r²SCAN+rVV10 gives monoclinic FMg2Se4V (space group Pm, No. 6) (remark: the magnetic order is undecided) a μ0M of 0.13 T, a magnitude of the spin polarisation P at the Fermi energy of 57 % and an energy gain of the FM state over the most stable alternative spin configuration of -10 meV per magnetic atom.
r²SCAN predicts that monoclinic AgAuO2Pt (space group P2/m, No. 10) (remark: the magnetic order is undecided) has a μ0M of 0.03 T and a magnitude of the spin polarisation P at the Fermi energy of 22 %.
r²SCAN gives GeRuO4 (space group Cmmm) a μ0M of 0.00 T.
r²SCAN gives Fe4Rh3Pd (space group Im-3m) a μ0M of 1.76 T.
r²SCAN+U gives double perovskite Ca2FeO6Os (space group P2_1/c, No. 14) a μ0M of 0.20 T.
r²SCAN+U gives monoclinic MnO3V (space group Cc, No. 9) a μ0M of 0.00 T and an energy gain of the FM state over the most stable alternative spin configuration of -8 meV per magnetic atom.
r²SCAN predicts that monoclinic IrO6Pt2 (space group P2/m, No. 10) (remark: the magnetic order is undecided) has a μ0M of 0.03 T, a magnitude of the spin polarisation P at the Fermi energy of 37 % and an energy gain of the FM state over the most stable alternative spin configuration of 0.0 meV per magnetic atom.
r²SCAN gives trigonal CoMnS2 (space group P3m1, No. 156) a μ0M of 0.00 T.
r²SCAN+U predicts that Gd2Ni2O5 (space group P21/m) has a μ0M of 0.00 T and an energy gain of the FM state over the most stable alternative spin configuration of -8 meV per magnetic atom.
r²SCAN gives tetragonal Fe2MnV4 (space group P4/mmm, No. 123) a μ0M of 0.00 T and a magnitude of the spin polarisation P at the Fermi energy of 0.00 %.
r²SCAN+U gives perovskite DyO3V (remark: 4f moments left out) a μ0M of 0.00 T.
r²SCAN+U gives triclinic InO3V (space group P-1, No. 2) a μ0M of 0.00 T and an energy gain of the FM state over the most stable alternative spin configuration of -14 meV per magnetic atom.
r²SCANh predicts that cubic KO6RuSrTi (space group F-43m, No. 216) has a μ0M of 0.00 T.
r²SCAN predicts that Sr4TaP (space group P-3m1) (remark: the magnetic order is undecided) has a μ0M of 0.03 T and a magnitude of the spin polarisation P at the Fermi energy of 8 %.
r²SCAN+U predicts that orthorhombic Co3CuO4 (space group Cmcm, No. 63) has a μ0M of 0.30 T and an energy gain of the FM state over the most stable alternative spin configuration of -78 meV per magnetic atom.
r²SCAN+U gives monoclinic BiCoO3 (space group Cc, No. 9) a μ0M of 0.00 T and an energy gain of the FM state over the most stable alternative spin configuration of -86 meV per magnetic atom.